DFT results

compound	space group	case	method	remark	result
cubic Cs3IrH6	Fm-3m, #225	-	HSE06	-	unit-cell parameter a 9.120 angstrom; volumetric mass density 5.227 g/cm^3; average nearest-neighbor distance 2.120 angstrom; minimum nearest-neighbour distance 1.680 angstrom
tetragonal La2CrIr3P4	P-4m2, #115	neutral missing La atom, calculated in a cell of 30 atoms	PBEsol+DMFT	not the ground state	largest persistent d-electron local moment in the paramagnet 2.859 μ_B; largest instantaneous d-electron local moment 3.295 μ_B